Computed values

compound & space group & case & theory & longest C bond length in the first coordination shell [Å] & relative change in volume ΔV/V_0 [%] \\
\hline
SiC & Imm2, No. 44 & pressurized to 5 GPa & r2SCAN & 1.608 & -2.296 \\